Calculated properties

According to B3LYP-D4/C-PCM with no outer waters, [V(C$_{6}$H$_{4}$O$_{2}$)(H$_{2}$O)$_{4}$]⁺ in aqueous solution (octahedral, triplet, ligand bound by 2 phenolic O; ligand, in any protonation state: catecholate) has a V–O(phenolic) bond length of 1.926 Å, a shortest V–OH2 bond length of 2.078 Å and a length of the longest vanadium–water bond of 2.118 Å.